DFT results

ωB97M-V//r2SCAN+rVV10 run on amorphous SiO2 with 4.1 OH per nm², HfCl4 adsorbed on a full inhibitor layer of octylphosphonic acid (bound by OctPO3H2 + OH* → PC8H18O3* + H2O; 4.1 per nm²), 1.45 nm² cell (remark: not checked against measurements; one patch of a glass that a learned potential made; the slab has a lower form) finished: molecular adsorption energy, E(surface + molecule) − E(surface) − E(molecule) = -0.55 eV
r2SCAN+rVV10 run on silicon (100)-(2×1) surface in which every dimer carries one NH2 group and one hydrogen atom (NH2 always on the same side of the row), reaction Si-H* + MoOCl4 → Si-Cl* + MoHOCl3, 1.18 nm² cell finished: Si–Cl bond length of the newly formed bond in the product = 2.12 angstrom
transition-state theory on ωB97M-V//r2SCAN+rVV10 run on a-Si3N4 surface bearing 4.3 NH2 groups and 4.3 NH groups per nm², bis(ethylcyclopentadienyl)ruthenium adsorbed on a full inhibitor layer of 1,2-ethanedithiol (bound by ethanedithiol + NH2* → C2H5S2* + NH3; 3.4 per nm²), 1.16 nm² cell, gas at 10 Pa (remark: not checked against measurements; crowded by its periodic images; one patch of a glass that a learned potential made; the reference layer relaxed to a lower form; the slab has a lower form; with estimated vibrations) finished: common logarithm of the fraction of sites occupied by the intact molecule at equilibrium at 250 °C, disregarding reactions = -6.7
optB88-vdW//r2SCAN+rVV10 run on bare tungsten(110), reaction C5H14NSi* + H2 → SiMe3(NMe2) + H* at a full inhibitor layer of (dimethylamino)trimethylsilane (bound by SiMe3(NMe2) → SiC5H14N* + ½ H2; 2.0 per nm²), 1.48 nm² cell (remark: r2SCAN+rVV10 missed its lab check on layers' densities and losses; the saddle may be that of another motion) finished: E_a from the adsorbed state = 0.29 eV, TS energy relative to separated reactants = 0.22 eV, largest barrier from any local minimum along the path = 1.42 eV
ωB97M-V//r2SCAN+rVV10 run on amorphous HfO2 with 6.7 OH per nm², reaction C8H11O3Si* + H2O → C8H12O3Si + OH* at a full inhibitor layer of trimethoxy(phenyl)silane (bound by SiPh(OMe)3 + H* → SiC8H11O2* + CH4O; 2.5 per nm²), 1.19 nm² cell (remark: r2SCAN+rVV10 missed its lab check on layers' densities and losses; one patch of a glass that a learned potential made) finished: reaction energy from the separated reactants to the adsorbed products = 0.39 eV, E(separated products) − E(separated reactants) = 1.26 eV, energy of desorption of the volatile product = 0.87 eV
transition-state theory on rev-vdW-DF2//r2SCAN+rVV10 run on bare molybdenum(110), reaction MoF6 → MoF5* + F* at a full inhibitor layer of butanethiol (bound by BuSH → C4H9S* + ½ H2; 5.9 per nm²), 1.54 nm² cell, gas at 10 Pa (remark: not checked against measurements; each molecule is taken to wait as the bound ion; from a constrained structure, not a true saddle; the adsorbed precursor is ionized, so this holds only at about one per cell; the inhibitors move aside, over an unknown barrier; the product can fall back, so it assumes a further step that takes 1 s; the top may be a constrained point on the way into the layer; with estimated vibrations) finished: log10 of the net rate per site in s⁻¹ at 250 °C, ignoring competing reactions = -6.2, log10 of the net rate per site in s⁻¹ at 400 °C, ignoring competing reactions = -7.4, log10 of the net rate per site in s⁻¹ at 550 °C, ignoring competing reactions = -8.3
transition-state theory on rev-vdW-DF2//r2SCAN+rVV10 run on dimerized Ge(100)-(2×1) surface saturated with one H atom per dimer atom, MoOCl4 adsorbed, 1.28 nm² cell (remark: not checked against measurements; an electron probably moves on adsorption) finished: Arrhenius activation energy for molecular desorption (250 °C) = 0.81 eV, lg(k_des/s⁻¹), molecular desorption, T = 150 °C = 6.6, lg(k_des/s⁻¹), molecular desorption, T = 250 °C = 8.4, lg(k_des/s⁻¹), molecular desorption, T = 350 °C = 9.7, lg(k_des/s⁻¹), molecular desorption, T = 450 °C = 10.5
RPBE//r2SCAN+rVV10 run on bare β-Mo2N(001), reaction HfCl4 → HfCl3* + Cl*, 1.44 nm² cell (remark: r2SCAN+rVV10 missed its lab check on barriers; its electronic state is in doubt; r2SCAN+rVV10's magnetism here may be an artefact; the slab has a lower form) finished: E_a from the adsorbed state = 0.95 eV, TS energy relative to separated reactants = -0.61 eV
transition-state theory on r2SCAN+rVV10 run on bare Ru(10-10), reaction MoO2Cl2 → MoO2Cl* + Cl* at a full inhibitor layer of (dimethylamino)trimethylsilane (bound by SiMe3(NMe2) → SiC5H14N* + ½ H2; 2.2 per nm²), 0.92 nm² cell, gas at 10 Pa (remark: not checked against measurements; r2SCAN+rVV10's magnetism here may be an artefact; with estimated vibrations) finished: Arrhenius activation energy of the reaction from the adsorbed state at 400 °C = 0.34 eV, log10 of the prefactor of the reaction from the adsorbed state in s⁻¹ at 400 °C = 13.2, log10 of the first-order rate constant for reaction of the adsorbed species, in s⁻¹, at 400 °C = 10.7, log10 of the reverse rate constant in s⁻¹ at 400 °C = 10.6, base-10 logarithm of the per-site forward rate in s⁻¹ at 400 °C, assuming no reverse reaction = 4.2
transition-state theory on rev-vdW-DF2//r2SCAN+rVV10 run on wurtzite CoO(0001) with 5.7 bridging OH per nm² (a model of cobalt's native oxide), reaction [C4H9O3P]* + MoCl5 → Cl* + [C4H9O3P]MoCl4* at a full inhibitor layer of butylphosphonic acid (bound by BuPO3H2 → PC4H10O3* + H*; 2.8 per nm²), less one molecule per cell,, 1.40 nm² cell, gas at 10 Pa (remark: not checked against measurements; a lower path may exist; from a constrained structure, not a true saddle; its electronic state is in doubt; the reference layer relaxed to a lower form; the top may be a constrained point on the way into the layer; this method nearly closes the oxide's gap; with estimated vibrations) finished: log10 of the first-order rate constant for reaction of the adsorbed species, in s⁻¹, at 400 °C = 5.0
r2SCAN+rVV10 run on a-Al2O3 (7.2 OH/nm²), reaction Ru(acac)3 → Ru(acac)2* + acac* (Ru(acac)3 = tris(acetylacetonato)ruthenium), 2.22 nm² cell (remark: one patch of a glass that a learned potential made; the slab has a lower form) finished: Ru–O bond length of the newly formed bond in the product = 2.00 angstrom, O–Al bond length of the newly formed bond in the product = 1.86 angstrom
r2SCAN+rVV10 run on Si0.5Ge0.5(100)-2×1 surface with one hydrogen atom bonded to each end of every dimer, reaction Si-H* + SiH3Cl → Si-Cl* + SiH4, 1.22 nm² cell (remark: one random arrangement of the alloy) finished: Si–Cl bond length of the newly formed bond in the product = 2.08 angstrom
transition-state theory on r2SCAN+rVV10 run on AlN(0001), with NH2 on three in four of the top Al atoms and NH3 on the rest, carrying the product of Mo(PhEt)2 → Mo(PhEt)* + PhEt, H2 adsorbed, 1.00 nm² cell (remark: not checked against measurements; its electronic state is in doubt; the polar slab has an unscreened field; the precursor's own reaction is doubtful) finished: log10 of the pre-exponential for desorption of the adsorbed molecule without reaction, in s⁻¹, at 250 °C = 12.0, lg(k_des/s⁻¹), molecular desorption, T = 150 °C = 12.2, lg(k_des/s⁻¹), molecular desorption, T = 250 °C = 12.2, lg(k_des/s⁻¹), molecular desorption, T = 350 °C = 12.1, lg(k_des/s⁻¹), molecular desorption, T = 450 °C = 12.1
transition-state theory on optB88-vdW//r2SCAN+rVV10 run on TiN(111), with a full layer of O in the places of the next N, and H on one O in three, carrying the product of O-H* + MoCp2H2 → O-MoH(C5H5)2* + H2, reaction MoH(C5H5)2* + H2 → MoH2(C5H5)2* + H* (with that H on an atom that held the fragment), 0.93 nm² cell, gas at 10 Pa (remark: not checked against measurements; a structure isn't fully relaxed; the precursor's own reaction is doubtful; the reference surface relaxed to a lower form) finished: Arrhenius activation energy of the reaction from the adsorbed state at 250 °C = 1.01 eV, log10 of the first-order rate constant for reaction of the adsorbed species, in s⁻¹, at 250 °C = 1.4, lg of the reactive collision probability at the surface at 250 °C = -11.5
r2SCAN+rVV10 run on disordered RuO2 layer on Ru(0001), with 3.8 OH per nm² (a model of ruthenium's native oxide), carrying the product of MoCl5 → MoCl4* + Cl*, H2 adsorbed, 1.57 nm² cell (remark: a structure isn't fully relaxed; one patch of a glass that a learned potential made; the precursor's own reaction is doubtful) finished: dipole moment change per cell upon adsorption (positive end outward = positive) = 0.01 e Å, adsorption-induced change in work function, ΔW = -0.01 eV, zero-point energy correction to the adsorption energy = 0.05 eV, harmonic-limit adsorption entropy at 250 °C, 1 bar = -68 J/(mol K)
transition-state theory on rev-vdW-DF2//r2SCAN+rVV10 run on bare copper(111), reaction Co(CO)3(NO) → Co(CO)3* + NO* at a full inhibitor layer of butanethiol (bound by BuSH → C4H9S* + ½ H2; 6.1 per nm²), 1.48 nm² cell, gas at 10 Pa (remark: not checked against measurements; from a constrained structure, not a true saddle; the inhibitors move aside, over an unknown barrier; with estimated vibrations) finished: Arrhenius activation energy of the reaction from the adsorbed state at 250 °C = 3.51 eV, log10 of the first-order rate constant for reaction of the adsorbed species, in s⁻¹, at 250 °C = -21.6, lg of the reactive collision probability at the surface at 250 °C = -36.6